SrPbS2 [P4/mmm] by WC => volume 26.5 Å³/atom
V7Re [I4/mmm] by AM05 => volume 13.2 Å³/atom
SrMg2Sn2 [I4/mmm], -1.2% strain applied along the [110] axis by vdW-DF-cx => volume 28.0 Å³/atom
yttrium oxide bromide [R-3m] by HSE06+D3(BJ) => volume 20.1 Å³/atom
Zr2S3Se [Pm] by r²SCAN+rVV10 => volume 23.6 Å³/atom
MgZn2In2Se6 [P1] by PBEsol+D3 => volume 24.8 Å³/atom
TaCr2Mn [F-43m], +1.2% biaxial strain parallel to (111) by r²SCAN => volume 12.9 Å³/atom
Mg2ZnCdHf2O8 [Imm2] by PBEsol => volume 12.2 Å³/atom
gamma′-Pt3Al by EAM (force field) => volume 15.0 Å³/atom
Ta8MnMo [P-1] by PBEsol => volume 16.7 Å³/atom
Ag2HgSnS2Se2 [Fmm2] by HSE12s => volume 26.6 Å³/atom
Cd2InAl3O8 [R-3m] by PET-OMat-S (machine-learned potential) => volume 11.7 Å³/atom